1. wurtzite-structure AlN containing 8.33 at.% calcium and 8.33 at.% silicon relative to total cations, (0001) growth plane, 0% biaxial strain, one quasi-random Al40Ca4Si4N48 simulation cell, free of domain walls: r²SCAN (remark: not checked against measurements) stiffness matrix element C11 354 GPa, stiffness matrix element C12 129 GPa, stiffness matrix element C13 109 GPa, stiffness matrix element C33 332 GPa, stiffness matrix element C44 105 GPa
2. amorphous SiO2 with one OH group to six Si (modelled as Si36O75H6), reaction Si-O + HF → Si-F + H-O of one molecule with one Si-O bond, at one 1.61 Å bond picked as typical, with the attacked Si bonded to 4 O, and the leaving O to 2 Si at an angle of 156° to the bond: r²SCAN+rVV10 (remark: not checked against measurements; the glass is a bond-switching model) energy of the pre-reaction complex relative to the gas-phase molecule and the bare glass -0.25 eV
3. O vacancy at the 180° domain wall on (010) in polar orthorhombic (Pca2₁) Hf0.5Zr0.5O2, wall propagation with each O staying in its own cation tetrahedron, tetragonal mode unflipped, zero polar-layer shift, (001)-layered cations, defect charge +1, 3-fold O site at (0.25, 0.75, 0.25) of the nonpolar prototype cell, areal defect density 1/(53 Å²): PBEsol on r²SCAN+rVV10 geometries (remark: not checked against measurements; the wall slides freely from some places; uncorrected for its images' field, which can attract the wall) overall DW propagation barrier across the defect site (easier direction) 0.251 eV, overall energy barrier for the domain wall to pass the defect, harder direction 0.278 eV
4. reaction SiH* → H* + Si* on Ru/Si-terminated CsCl-type RuSi(110): RPBE//rev-vdW-DF2 (remark: not checked against measurements) reaction energy for separately adsorbed reactants and products 0.26 eV
5. amorphous In-Ga-Zn oxide (In:Ga:Zn = 1:2:1), O atom (bonded to 2 In and 1 Ga; 2.65 Å from the defect) at an O vacancy holding one H (charge +1; as H on metal; the missing O was bonded to 3 Ga; nearest metals Ga at 1.9 Å, Ga at 2.3 Å, Ga at 2.3 Å, Zn at 2.5 Å and Ga at 3.4 Å): r²SCAN (remark: not checked against measurements; a learned potential made the glass; without the cell's charged background, about 0.2 eV higher per unit of positive charge; with the core hole its sign may differ) initial-state O 1s core-level shift (CLS) from the mean O binding energy in the defect-free film -0.07 eV, O 1s binding energy shift in the initial-state approximation, relative to the same atom without the defect 0.18 eV
6. amorphous HfO2 on an amorphous InGaZnO4 substrate, In atom (bonded to 5 O at 2.13 to 2.33 Å; 0.9 Å into the amorphous InGaZnO4 from the interface) in a stack: HSE (remark: one small model of the interface) ground-state IAO charge of In 1.17 e
7. rhombohedral BTO, germanium-on-barium substitution (Ge_Ba): r²SCAN with HSE06 band edges (remark: the host's gap is unsure) (+2/0) level relative to the valence band maximum 1.72 eV, (+2/0) level's depth below the conduction band minimum 2.24 eV
8. O-precovered Ru(0001) (0.25 ML, hcp sites, 2×2), N atom (in C6H18N3Ti; bonded to 2 C and Ti, and to Ru of the surface) of the adsorbed product of the step Ti(NMe2)4 → Ti(NMe2)3* + NMe2*, areal coverage of 0.99 per square nanometer: RPBE ΔSCF on r²SCAN+rVV10 geometries (remark: not checked against measurements; the product may have lower forms) XPS chemical shift of N 1s relative to nitrogen bonded to 2 C and Ti in gaseous tetrakis(dimethylamido)titanium, corrected by adding the adsorbate-free substrate's work function 0.43 eV
9. amorphous Si3N4, surface groups: 4.3 NH2/nm² + 4.3 NH/nm², reaction [C5H7O2]* + Mo(MeCp)(CO)2(NO) → [C5H7O2]Mo(MeCp)(CO)(NO)* + CO (Mo(MeCp)(CO)2(NO) = dicarbonyl(methylcyclopentadienyl)(nitrosyl)molybdenum) at a full inhibitor layer of acetylacetone (enol) (bound by Hacac + NH2* → C5H7O2* + NH3; 3.4 per nm²), 1.16 nm² surface unit cell, gas-phase pressure of 10 Pa: transition-state theory on r²SCAN+rVV10 (remark: not checked against measurements; from a constrained structure, not a true saddle; its edge-sharing tetrahedra may be unusually reactive; one patch of a glass that a learned potential made; the slab has a lower form; with estimated vibrations) Arrhenius activation energy for reaction from the adsorbed state (250 °C) 1.66 eV, log10 of the pre-exponential factor for the reaction from the adsorbed state in s⁻¹ at 250 °C 12.4, log10 of the forward rate constant from the adsorbed state (s⁻¹) at 250 °C -3.7, log10 of the backward rate constant (s⁻¹) at 250 °C 7.4, lg of the reactive collision probability at the surface at 250 °C -16.4
10. single Cr atom on freestanding monolayer 1H-WSe2 with an O_Se substitutional defect in the upper face: RPBE on r²SCAN+rVV10 geometries (remark: not checked against measurements; assumes that the spin changes freely) through-layer migration barrier for an atom landing on the upper face, relative to its landing site 2.00 eV, energy barrier for penetration through the sheet from below, measured from the landing site 1.92 eV
11. Cd-doped polar orthorhombic ZrO2 (Pca2₁) with Cd on 3.12% of cation sites and charge-compensating vacancies on 1.56% of O sites, 0 GPa, Zr31CdO63 quasirandom supercell, single configuration, single domain, 1-axis on the long axis, 3-axis on the polarization vector as defined from cubic fluorite: HSE (remark: not checked against measurements) e33 -1.18 C m⁻², e31 -1.74 C m⁻², e32 -1.72 C m⁻², e15 -0.27 C m⁻², e24 0.60 C m⁻²
12. W adatom on Ta(2 ML)/W(110), pseudomorphic: r²SCAN+rVV10 (remark: the added element's arrangement is assumed) distance to the closest Ta atom at the transition state for the easiest surface hop 2.45 Å, perpendicular height at the transition state for the most favourable hop, referenced to the clean surface's highest atom 1.87 Å, Bader charge at the saddle point for the most favorable hop -0.52 e, absolute value of the Hirshfeld-projected spin moment on the adatom, easiest-hop TS 0.60 μB
13. VP4 (vanadium tetraphosphide) (space group C2/c, No. 15): rev-vdW-DF2 (remark: not checked against measurements) formation enthalpy at 298 K including harmonic vibrational contributions, with solid V and black phosphorus as reference states -0.384 eV per atom
14. the gas-phase dissociation CoCp(CO)(PH3)⁺ → CoCp(CO)⁺ + PH3: ωB97M-V//ωB97X-D3(BJ) (remark: not checked against measurements; the double hybrid and the other functionals disagree; a ground state's spin is unsure) reaction energy for dissociation at 0 K 1.77 eV
15. wurtzite CoO(0001) with 5.7 bridging OH per nm² (a model of cobalt's native oxide), tetrakis(dimethylamido)hafnium adsorbed on a full inhibitor layer of aniline (bound by aniline + OH* → C6H6N* + H2O; 3.6 per nm²), less one molecule per cell,, 1.40 nm² cell, gas at 10 Pa: transition-state theory on rev-vdW-DF2//r²SCAN+rVV10 (remark: not checked against measurements; this method nearly closes the oxide's gap; with estimated vibrations) common logarithm of the fraction of sites occupied by the intact molecule at equilibrium at 250 °C, disregarding reactions -7.6
16. transition-state structure for vapor-phase formation of Mo(OH)Cl4 and SiCl(OSiH3)3 from MoCl5 and Si(OH)(OSiH3)3, doublet path; second reactant: a molecular model of a lone silanol; surface modeled: silica: ωB97X-D3(BJ) length of the Mo-Cl bond being cleaved 2.47 Å, Mayer bond order of the breaking Mo–Cl bond 0.66, length of the Si-O bond being cleaved 1.85 Å, Mayer bond order of the breaking Si–O bond 0.74, incipient Mo–O bond distance 2.04 Å, Mayer's bond order for the nascent molybdenum-oxygen bond 0.55
17. the transition state of the gas-phase protolysis InF3 + HCOOH → In(HCOO)F2 + HF, singlet path: ωB97X-D3(BJ) magnitude of the imaginary vibrational frequency 149 cm⁻¹, total Hirshfeld charge of the reactant 1 fragment 0.02 e
18. N substituting for O in free-standing monolayer SnO: HSE (remark: such sites, shapes and spins missed their lab check) total magnetic moment (spin only) in charge state -1 0.0 μB, separation between the N atom and its closest neighbour, Sn, for q = -1 2.17 Å, net Bader charge of N in the -1 charge state -1.66 e, total magnetic moment (spin only) in charge state -2 1 μB, separation between the N atom and its closest neighbour, Sn, for q = -2 2.15 Å, net Bader charge of N in the -2 charge state -1.66 e
19. gas-phase reaction Si(NMe2)3(OH) → Si(NMe2)2(OH) + NMe2: PBE0-D3(BJ) R(Si-N_LG) in the reactant, LG = leaving group 1.716 Å, total Wiberg-Mayer bond order to the leaving ligand 0.82, relaxed force constant of the breaking bond 423 N/m, Bader fragment charge of the leaving ligand before dissociation -0.79 e, electronic dissociation energy to unrelaxed fragments 414 kJ mol⁻¹
20. low quartz (silica), silicon monovacancy (V_Si), charge -1, spin 1/2, about C1 symmetry, nucleus: O with 1 Si at 1.64 Å, with the most spin: HSE (remark: this charge is never the stable one) p contribution to the site's PAW-sphere spin magnetisation 0.704 electrons
21. gas-phase dissociation ZnH(OSiMe3)⁺ → Zn(OSiMe3)⁺ (rearranged) + H: ωB97M-V//ωB97X-D3(BJ) (remark: not checked against measurements) reaction energy for dissociation at 0 K 0.68 eV
22. an O vacancy near the interface of amorphous ZrO2 on amorphous Al2O3, 0.1 Å into the amorphous Al2O3 from interface 1, total charge 0, reaction: the O vacancy + H2 → 2 H on its cations: r²SCAN (remark: one path at one site in one model; the H2 is bound to the site; a doubtful saddle; no saddle lies above both ends; not checked against measurements) E_TS relative to neutral site + H2(g) 0.71 eV
23. H-covered Cu(100) (1.0 H atoms per nm² on the terrace), etch step *Cu + *H → CuH(g) (the Cu is an adatom, and takes H from the terrace), surface area of 1.01 nm² per cell: r²SCAN+rVV10 (remark: not checked against measurements) ΔE_r for forming the separated products 3.17 eV, ΔE to the adsorbed final state, prior to desorption 0.14 eV, desorption energy of the gaseous reaction product 3.03 eV
24. surface reaction W(CO)4_ads → W(CO)3_ads + CO_ads on tetragonal WSi2(112), Si termination: rev-vdW-DF2 (remark: this method missed its lab check; no saddle, as the path falls straight to the products) maximum energy along the proposed reaction path, relative to the adsorbed reactant 0.29 eV